First-principles data

## bare W(110), surface W atom (bonded to 10 W, and to 3 C of the adsorbate; 0.1 Å above the adsorbate-free surface's top heavy atom) beside intact adsorbed Ru(EtCp)2, coverage 0.88 per nm²
r2SCAN ΔSCF on r2SCAN+rVV10 geometries results
remark: its lab check passed, but had no case like this; partly dissociated, with a bond stretched by over 18%
W 4f7/2 binding energy (referenced to the Fermi level, calibrated to one measured line): 31.28 eV
W 4f7/2 BE shift from the substrate signal: -0.11 eV
ΔBE_initial(W 4f7/2) vs. substrate peak: -0.07 eV
W 4f7/2 core-level shift from the substrate line (final-state part only): -0.04 eV